At the r2SCAN meta-GGA level, recoil-free γ-ray resonance absorption by iridium-193 in BaIr$_2$Al$_5$ (space group Immm) shows an iridium isomer shift referenced to metallic iridium of 1.23 mm/s.
According to r2SCAN meta-GGA, NpP$_2$BrO$_8$ (space group P$\bar{1}$) has a Np 6d PDOS per atom integrated over occupied states of 1.5, a neptunium 6d band centre (filled states only, valence band top at zero) of -5.17 eV, a Np 5f PDOS per atom integrated over occupied states of 3.5, a neptunium 5f band centre (filled states only, valence band top at zero) of -1.96 eV, a P 3p PDOS per atom integrated over occupied states of 1.0 and a phosphorus 3p band centre (filled states only, valence band top at zero) of -5.96 eV.
According to r2SCAN meta-GGA, Am$_2$Ti$_2$O$_5$S$_2$ (space group I4/mmm) has a reflectivity (450 nm) of 21 %, a reflectivity (550 nm) of 22 %, a reflectivity (633 nm) of 19 % and a reflectivity (650 nm) of 19 %.
At the r2SCAN meta-GGA level, Mg4Ta3NbN8 (space group R-3m) shows a reflectivity (450 nm) of 26 %, a reflectivity (550 nm) of 8 %, a reflectivity (633 nm) of 50 % and a reflectivity (650 nm) of 54 %.
According to r2SCAN meta-GGA, CsC4O3N2H4I (space group P-1) has a formation energy from the elements of -0.74 eV per atom.
According to r2SCAN meta-GGA, BaIrCuZn (space group R3m) has a Ba 5p PDOS per atom integrated over occupied states of 6.0, a DOS-weighted average of E − E$_F$ over occupied Ba 5p states of -13.83 eV, an Ir 5d PDOS per atom integrated over occupied states of 8.7, a DOS-weighted average of E − E$_F$ over occupied Ir 5d states of -2.13 eV, a Cu 3d PDOS per atom integrated over occupied states of 9.8 and a DOS-weighted average of E − E$_F$ over occupied Cu 3d states of -3.03 eV.
According to r2SCAN meta-GGA, Ta$_{14}$WIr (space group Cmmm) has a reflectivity (450 nm) of 51 %, a reflectivity (550 nm) of 52 %, a reflectivity (633 nm) of 55 % and a reflectivity (650 nm) of 56 %.
According to r2SCAN meta-GGA, ordered Zr$_{0.5}$Ti$_{1.5}$Rh$_3$ (space group P2$_1$/m) has a formation energy from the elements of -0.84 eV per atom.